Computed values

We ran r2SCAN+U shifted to the HSE06 gap on trirutile Ta₂CoO₆ and found that its direct absorption edge (α = 1 μm⁻¹) is 3.98 eV, its theoretical onset–gap separation (E_onset − E_gap) is 0.04 eV, its direct absorption edge (α = 10 μm⁻¹) is 4.49 eV, its absorption coefficient at 589 nm from direct transitions is 0.00 per μm and its photovoltaic efficiency limit of a 0.5 μm film from direct optical transitions is 0.0 %. When Zn₂CaF₆ (P3̄1m) is calculated with GW (G₀W₀@r2SCAN), the theoretical bandgap is 9.30 eV. We ran r2SCAN on AuRh₃Ge₄ (Pm) and found that its CIELAB lightness L* is 78, its a* is -1, its b* coordinate in CIELAB colour space is 2 and its CIELAB chroma is 2. We ran r2SCAN on Sr2Au3Al4Si (P-4m2) and found that its PDOS(EF) of strontium 4d orbitals per eV per atom of Sr is 0.52, its PDOS(EF) of gold 5d orbitals per eV per atom of Au is 0.089, its PDOS(EF) of aluminum 3p orbitals per eV per atom of Al is 0.45 and its PDOS(EF) of silicon 3p orbitals per eV per atom of Si is 0.30.